DFT results

Crystal & Theory & Shortest Zr-F bond in the coordination sphere of the central atom [Å] & Longest Zr-F bond length, centre to ligand [Å] & Distance from the central Zr to the ligand O atom [Å] & Intrinsic atomic orbital charge on the central Zr [e] & Bader partial charge on the Zr centre [e] \\
\hline
gaseous ZrF4(OMe2) & PBE0-D3(BJ) & 1.902 & 1.913 & 2.370 & 1.93 & 2.80 \\